Simulation summary

Formula, Symmetry, System, Functional, Result
In2AlGaTe4, Cm, -, PET-OMat-S (machine-learned potential), V/N 33.1 A^3/atom
TaW2Ru, F-43m, -, LDA, bulk elastic modulus 308 GPa
Al₃GaO₄, P1, "+2.4% uniaxial strain along [001], other dimensions held", evGW@r2SCAN, theoretical energy gap 4.81 eV
BaSr₃Cl₈, Pm-3m, -, PBEsol, ΔH_f -2.57 eV atom⁻¹